Simulation summary

titanium gallium carbide (Ti₃GaC) in Cmcm, interstitial fluorine atom (Fᵢ); DFT-r2SCAN; interstitial fluorine binding energy: 3.07 eV; ΔV on adding one F atom: 7.0 Å^3; M_tot(host cell + one F atom) − M_tot(host cell): 0.00 μB
titanium silicide (Ti₅Si) in R32, interstitial fluorine atom (Fᵢ); DFT (LDA); interstitial fluorine binding energy: 3.29 eV; ΔV on adding one F atom: 8.8 Å^3; M_tot(host cell + one F atom) − M_tot(host cell): 0.00 μB
platinum germanide (Pt₅Ge) in C2/m, interstitial fluorine atom (Fᵢ); DFT-r2SCAN (remark: with the framework broken); interstitial fluorine binding energy: -0.73 eV